First-principles data

## BaCu2In (space group R3m)
DFT-PBEsol results
elastic Debye temperature θ_D: 169.2 K